According to DFT-LDA, a (101)-oriented surface of ZnRu5Nb4 (P4/mmm) (12.3 Å thick film) has a mean density of states in a window of roughly ±0.2 eV centred on E_F of 0.610 states/eV per atom.
According to PBEsol+SOC, a (001)-oriented surface of Mn4UP2 (P4_2/mnm) (7.1 Å thick film) (remark: doubtful) has a mean density of states in a window of roughly ±0.2 eV centred on E_F of 1.587 states/eV per atom, a maximum atom-resolved spin moment of 2.421 Bohr magnetons and a magnitude of the largest atomic orbital magnetic moment of 0.615 Bohr magnetons.
At the r²SCAN+SOC level, a (11-20)-oriented surface of AuSrAs (P-6m2) (6.7 Å thick film) shows a mean density of states in a window of roughly ±0.2 eV centred on E_F of 0.184 states/eV per atom.
At the WC level, Sn2Zn2Ca (I4/mmm) shows a mean density of states in a window of roughly ±0.2 eV centred on E_F of 0.218 states/eV per atom.
According to DFT-LDA, a (100)-oriented surface of CuBa2O3 (Immm) (9.4 Å thick film) has a mean density of states in a window of roughly ±0.2 eV centred on E_F of 0.272 states/eV per atom.
At the HISS level, a (311)-oriented film of NiSi2 (roughly 15 Å in thickness, outermost Si sites occupied by Sn) shows a mean density of states in a window of roughly ±0.2 eV centred on E_F of 0.137 states/eV per atom.
At the r²SCAN+SOC level, a (11-20)-oriented surface of TiCuGe (P6_3mc) (8.1 Å thick film) shows a mean density of states in a window of roughly ±0.2 eV centred on E_F of 0.682 states/eV per atom.
At the SG4 level, a (10-10)-oriented surface of ZnCuRh2Sc4 (R-3m) (3.9 Å thick film) shows a mean density of states in a window of roughly ±0.2 eV centred on E_F of 0.916 states/eV per atom.
According to WC, a (11-20)-oriented surface of FePtO2 (R-3m) (5.6 Å thick film) has a mean density of states in a window of roughly ±0.2 eV centred on E_F of 1.004 states/eV per atom, a spin polarization near the Fermi level of -14.45 % and a maximum atom-resolved spin moment of 3.445 Bohr magnetons.
At the r²SCAN+rVV10 level, a (001)-oriented surface of Co3Ru2 (Immm) (12.6 Å thick film) shows a mean density of states in a window of roughly ±0.2 eV centred on E_F of 1.018 states/eV per atom, a spin polarization near the Fermi level of -37.36 % and a maximum atom-resolved spin moment of 2.060 Bohr magnetons.
According to DFT (r2SCAN), a (11-20)-oriented surface of Al2HfSc4 (R-3m) (9.6 Å thick film) has a mean density of states in a window of roughly ±0.2 eV centred on E_F of 1.067 states/eV per atom.
According to DFT (PBEsol), Sm2SbO2 (I4/mmm) has a mean density of states in a window of roughly ±0.2 eV centred on E_F of 3.282 states/eV per atom, a spin polarization near the Fermi level of 95.82 % and a maximum atom-resolved spin moment of 5.120 Bohr magnetons.
According to HSEsol, a (100)-oriented surface of Al3V5 (I-4m2) (3.7 Å thick film) has a mean density of states in a window of roughly ±0.2 eV centred on E_F of 0.428 states/eV per atom.
At the TASK level, a (110) film of WIr (about 8 Å thick, with Rh for the outermost Ir) shows a mean density of states in a window of roughly ±0.2 eV centred on E_F of 0.719 states/eV per atom.
According to DFT (r2SCAN), Ni2GaGe2 (Pmmn) has a mean density of states in a window of roughly ±0.2 eV centred on E_F of 0.314 states/eV per atom.
At the DFT (PBEsol) level, RbO2F2 (C2/m) shows a mean density of states in a window of roughly ±0.2 eV centred on E_F of 0.860 states/eV per atom.
According to HISS, the (100) surface of IrCo4Al5 (Cmmm) (8.1 Å film) has a mean density of states in a window of roughly ±0.2 eV centred on E_F of 0.206 states/eV per atom.
At the DFT (PBEsol) level, the (100) surface of YFeB (P4/nmm) (7.0 Å film) shows a mean density of states in a window of roughly ±0.2 eV centred on E_F of 0.944 states/eV per atom, a spin polarization near the Fermi level of -23.85 % and a maximum atom-resolved spin moment of 0.457 Bohr magnetons.
At the vdW-DF-cx level, a (100)-oriented surface of Ir2Sr2Si (C2/c) (9.6 Å thick film) shows a mean density of states in a window of roughly ±0.2 eV centred on E_F of 0.705 states/eV per atom.
According to r²SCAN+SOC, a (0001)-oriented surface of In2Hf6N (P-3m1) (10.2 Å thick film) has a mean density of states in a window of roughly ±0.2 eV centred on E_F of 1.127 states/eV per atom.
At the DFT (r2SCAN) level, Ni2TiSc (P4/mmm) shows a mean density of states in a window of roughly ±0.2 eV centred on E_F of 0.884 states/eV per atom and a mean magnitude of the group velocity on the Fermi surface of 3.542 10⁵ m/s.
According to DFT (PBEsol), a (0001)-oriented surface of Fe6ScGe4 (R-3m) (6.5 Å thick film) (remark: not the ground state) has a mean density of states in a window of roughly ±0.2 eV centred on E_F of 1.181 states/eV per atom, a spin polarization near the Fermi level of -4.43 % and a maximum atom-resolved spin moment of 2.066 Bohr magnetons.
According to DFT (r2SCAN), the (100) surface of MgPdGa (Pnma) (5.8 Å film) has a mean density of states in a window of roughly ±0.2 eV centred on E_F of 0.451 states/eV per atom.
At the vdW-DF3-opt2 level, a (001)-oriented surface of Al2PdPt8 (C2/m) (17.8 Å thick film) shows a mean density of states in a window of roughly ±0.2 eV centred on E_F of 0.808 states/eV per atom.